DFT results

Calculations on a C atom (in CH3O; bonded to 3 H and O) of the adsorbed product of the step MeOH → OMe* + H* (MeOH dissociates at a bond to H) on pristine p(2×2)-reconstructed Ge(100) with buckled dimers (surface concentration Γ = 0.78 nm⁻²) with HSE06 ΔSCF on r2SCAN+rVV10 geometries (remark: not checked against measurements; the product may have lower forms) yield a C 1s ΔBE vs. C bonded to 3 H and O in MeOH gas of -1.92 eV.
With r2SCAN, we obtain for La_Hf-C_O in HfO4Zr in Pc (polar orthorhombic polymorph, (001) planes occupied alternately by hafnium and zirconium, defect of net charge -1 at the oxygen position 2.12 to 2.24 Å from 2 Hf and 2.15 to 2.26 Å from 2 Zr) (remark: such values missed their lab check) an initial-state shift in O 1s core-electron binding energy (ΔCEBE) from its perfect-crystal value, for a single atom 3.1 Å from the defect center of -0.24 eV, an initial-state ΔEB(O 1s), defective minus perfect crystal, for a single atom 3.2 Å from the defect centre (lower signed value of 2 site types there) of -0.44 eV, an initial-state O 1s core-level binding energy shift relative to the pristine crystal for an atom 3.2 Å from the defect center (higher value of 2 inequivalent site types at that distance) of -0.38 eV, an initial-state shift in O 1s core-electron binding energy (ΔCEBE) from its perfect-crystal value, for a single atom 3.3 Å from the defect center of -0.17 eV and an initial-state shift in O 1s core-electron binding energy (ΔCEBE) from its perfect-crystal value, for a single atom 3.7 Å from the defect center of -0.33 eV.
With optB88-vdW//rev-vdW-DF2, we obtain for the elementary step CH3C(O)2CHC(C)O* + * → CH3C(O)2CHCO* + C* on Ir(100) (remark: the same calculation in rev-vdW-DF2 missed its lab check) an activation energy from the adsorbed reactant of 1.03 eV.
Calculations on the reaction Si(CH3)3(N(C(CH3)(NCH3))(CH3))* → Si(CH3)2(N(C(CH3)(NCH3))(CH3))* + CH3* on Co(0001) with r2SCAN+rVV10//rev-vdW-DF2 (remark: the same calculation in rev-vdW-DF2 missed its lab check) yield an activation energy from the adsorbed reactant of 0.79 eV and a saddle-point energy with respect to the gaseous reactant of -0.88 eV.
Calculations on a Cl atom (in BCl2; bonded to B; accepting 2 H bonds from N; one of 2 alike) of the adsorbed product of the step N-H* + BCl3 → N-BCl2* + HCl on (111) surface of TiN with a full NH overlayer where the next nitrogen layer would lie (surface concentration Γ = 1.08 nm⁻²) with RPBE ΔSCF on r2SCAN+rVV10 geometries (remark: not checked against measurements; an idealized termination; the product may have lower forms; the hole is probably overscreened in this small cell) yield a ΔBE(Cl 2p3/2) vs. Cl bonded to B in BCl3(g) (adsorbate-free surface work function Φ added) of -4.23 eV.
With r2SCAN on HSE06 geometries, we obtain for H_i-Y_Ti in anatase O2Ti (charge +1, spin 1/2, about Cs symmetry, nucleus: Ti with 6 O at 1.82 to 2.13 Å, 2.13 Å from the atom with the most spin) (remark: a lower, rearranged state exists) a nuclear quadrupole coupling constant CQ of ⁴⁷Ti of 27.0 MHz and an integrated spin magnetization in the atom's Voronoi volume of -0.021 electrons.
Calculations on the reaction O-GaEt2* + H2O → O-GaEt(OH)* + C2H6 (co-reactant's ligand exchange; following O-H* + GaEt3 → O-GaEt2* + C2H6; the grafted Ga is bonded to one O and one OH of the surface) on hydroxylated cubic bixbyite In2O3(111) with 3.4 bridging OH groups per nm² (A = 1.78 nm² per surface cell) with transition-state theory on ωB97M-V//r2SCAN+rVV10 (remark: r2SCAN+rVV10 missed its lab check on barriers; a higher saddle may lie on the way; the barrier may be largely the molecule's release from another site) yield a log10 k (s⁻¹) for barrier crossing from the adsorbed state, 400 °C of 2.9.
Calculations on an O atom (neighbours Ga at 1.82 Å (which has 4 O), Ga at 1.97 Å (6 O), Ga at 1.98 Å (5 O)) in amorphous form of Ga2O3 (melt-quench model no. 5, without defects, 1 eV smearing, energy calibration from the experimental ZnO peak position) with r2SCAN with a full core hole (remark: not checked against measurements; a learned potential made the glass) yield a peak absorption cross section at the oxygen K edge (1st peak out of 4) of 1.11 Mb, a cross section at the 2nd of 4 maxima in the O K-edge NEXAFS of 0.75 Mb, an oxygen K-edge X-ray absorption cross section at peak 3 of 4 of 0.71 Mb and a cross section at the 4th of 4 maxima in the O K-edge XANES of 0.36 Mb.
With PBEsol, we obtain for an ordered substitutional alloy with Ga occupying 1/16 of the Cu sites in Cu in Fm-3m (neutral Cu15Ga cell, space group Im-3m) a mean lattice parameter ⟨a⟩ (host-cell basis) of 3.582 Å.
Calculations on tetragonal (P4mm) PbZr0.5Ti0.5O3(001) sandwiched between short-circuited Pd(001) electrodes (17 cation planes thick, ending in PbO, ordered alloy, fcc Pd strained to fit the film, single domain, planes counted from the interface that the polarization points away from) with r2SCAN+rVV10 (remark: not checked against measurements; an interface reacted) yield an electronic density of states D(EF) in cation layer 1 of 0.059 per eV per cation, an electronic density of states D(EF) in cation layer 2 of 0.015 per eV per cation, an electronic density of states D(EF) in cation layer 3 of 0.0014 per eV per cation, an electronic density of states D(EF) in cation layer 4 of 0.00057 per eV per cation, an electronic density of states D(EF) in cation layer 5 of 5.6e-05 per eV per cation and an electronic density of states D(EF) in cation layer 6 of 3e-05 per eV per cation.
With PBEsol, we obtain for W solute substituting for Pd at the edge dislocation with Burgers vector 1/2⟨110⟩ in cubic Pd in Fm-3m (b = 1/2⟨110⟩, line direction ⟨112⟩, slip plane (111), defect spacing of 9.5 Å along the line) a separation between the most favourable binding site and the centre of the dislocation core of 4.4 Å and an excess Voronoi volume of its most stable site in the clean dislocation core of 3.8 %.
Calculations on a Zn atom (bonded to 4 O; 2.81 Å from the defect) at an O vacancy (charge +2; the missing O was bonded to 1 Ga and 2 Zn; nearest metals Zn at 2.0 Å, Zn at 2.7 Å, Ga at 2.7 Å, Zn at 2.8 Å and Zn at 3.0 Å) in amorphous GaZnO_x (Ga/Zn = 1/5) with r2SCAN (remark: not checked against measurements; a learned potential made the glass; includes a lasting rearrangement of the glass; without the cell's charged background, about 0.2 eV higher per unit of positive charge; with the core hole its sign may differ) yield an initial-state Zn 1s binding energy relative to the average for zinc in the defect-free film of 0.13 eV and a defect-induced initial-state shift in the Zn 1s binding energy of the same atom of 0.19 eV.